DFT results

KHg₂GaTe₄ (I4̄2m, No. 121); MACE-MPA-0 (machine-learned potential) (remark: without LO-TO splitting); highest zone-center phonon: 191 cm⁻¹
Ca₂Rh₃Mg (R3̄m, No. 166); r²SCAN (remark: without LO-TO splitting); highest zone-center phonon: 344 cm⁻¹
AsSO₃F (P2₁/m, No. 11); HSE06 (remark: without LO-TO splitting); highest zone-center phonon: 1063 cm⁻¹
PbRhCl₆ (R3̄m, No. 166), on the lattice of BaRhCl6; r²SCAN (remark: without LO-TO splitting); highest zone-center phonon: 340 cm⁻¹
GaAlAsSb (P3m1), at 6 GPa; PBEsol (remark: without LO-TO splitting); highest zone-center phonon: 364 cm⁻¹
ZrV₃C₄ (Pm3̄m, No. 221); PET-OMAD-S (machine-learned potential) (remark: without LO-TO splitting); highest zone-center phonon: 797 cm⁻¹
Ca₂GeI₆ (R3̄m, No. 166); HSE06+D3(BJ) (remark: without LO-TO splitting); highest zone-center phonon: 247 cm⁻¹
ordered Cd₀.₆Hg₀.₄S (R3m, No. 160), -3% uniaxial strain along [0001]; PBEsol (remark: without LO-TO splitting); highest zone-center phonon: 296 cm⁻¹
ScPtPdIn (F4̄3m, No. 216), -2.4% biaxial strain in the (111) plane; MACE-MPA-0 (machine-learned potential) (remark: without LO-TO splitting); highest zone-center phonon: 206 cm⁻¹
InGeGaTe₃ (I4mm, No. 107), +1% biaxial strain in the (100) plane; PBEsol (remark: without LO-TO splitting); highest zone-center phonon: 141 cm⁻¹
Ti₂Rh (I4/mmm, No. 139), -3% uniaxial strain along [001]; rev-vdW-DF2 (remark: without LO-TO splitting); highest zone-center phonon: 347 cm⁻¹
Cd₂Zn₄S₂TeSe₃ (C2, No. 5), on the lattice of Mg2Zn4S2TeSe3; r²SCAN (remark: without LO-TO splitting); highest zone-center phonon: 303 cm⁻¹
BaMg2S3 (P-3m1); PET-MAD-S 1.6 (machine-learned potential) (remark: without LO-TO splitting); highest zone-center phonon: 344 cm⁻¹
Pb₂SnSe₂Te (P3̄m1, No. 164); PBEsol (remark: without LO-TO splitting); highest zone-center phonon: 141 cm⁻¹
SbNTe (P2₁/c, No. 14), +3% biaxial strain in the (001) plane; PET-OMat-S+D3(BJ) (machine-learned potential) (remark: doubtful: it relaxed to a cell whose proportions differ from the given one's by over 8%; without LO-TO splitting); highest zone-center phonon: 2411 cm⁻¹
ScCa₂BiO₆ (R3, No. 146), +2.25% shear strain between [0001] and [11-20]; PBEsol (remark: without LO-TO splitting); highest zone-center phonon: 654 cm⁻¹
In₅GaP₄As₂ (P3m1, No. 156); r²SCAN (remark: without LO-TO splitting); highest zone-center phonon: 358 cm⁻¹
Sr₂Ag₂HfSe₅ (C2/m, No. 12); PBEsol (remark: without LO-TO splitting); highest zone-center phonon: 207 cm⁻¹
Cs₂ScAlTe₄ (C2, No. 5), +2% biaxial strain in the (001) plane; PBEsol (remark: without LO-TO splitting); highest zone-center phonon: 336 cm⁻¹
KCuH₂ (C2/m, No. 12), +2% uniaxial strain along [001]; r²SCAN (remark: without LO-TO splitting); highest zone-center phonon: 1384 cm⁻¹
FeP (I4₁md, No. 109); CHGNet 0.3.0 (machine-learned potential) (remark: without LO-TO splitting); highest zone-center phonon: 351 cm⁻¹
ordered Mg₀.₅Cd₀.₂₅Hg₀.₂₅Te (P3m1, No. 156), -1% biaxial strain in the (0001) plane; SevenNet-l3i5+D3(BJ) (machine-learned potential) (remark: without LO-TO splitting); highest zone-center phonon: 248 cm⁻¹
ordered CaHf₀.₅Zr₀.₅P₂ (P2/m, No. 10), on the lattice of Sr2HfZrP4; PBEsol (remark: without LO-TO splitting); highest zone-center phonon: 305 cm⁻¹
Ga5N2As2Sb (R3m); PBEsol (remark: doubtful: differences from other cells or methods may come from unequal k-meshes, smearings or other settings; without LO-TO splitting); highest zone-center phonon: 594 cm⁻¹